Calculated properties

| Crystal | Case | Theory | Remark | Result |
|---|---|---|---|---|
| β-Si$_3$N$_4$(0001) (NH$_2$: 6.0 nm⁻², NH: 6.0 nm⁻²) | etch step (*N)2(*NH)Si(OH) + HCl(g) → (*N)2SiCl(OH)···*NH2 (HCl adding across the Si-N back bond (to *NH)), 1.50 nm² cell | r2SCAN+rVV10 | a proton is already shared or passed in the adsorbed state | ZPE correction to E$_{ads}$ (before reaction) 0.15 eV |
| amorphous SiO$_2$ (1.4 free OH per nm²) | ligand transfer O* + GeF4 → O-GeF3* + F*, which hands F to a top Si atom (originally bonded to 4 O), 1.45 nm² cell | r2SCAN+rVV10 | one patch of a glass that a learned potential made; the site is in a strained three-membered ring; the surface is metastable, as it has a lower form | zero-point energy correction to the pre-reaction adsorption energy 0.05 eV; zero-point contribution to the reaction energy, referenced to the separated reactants and taken to the product 0.05 eV |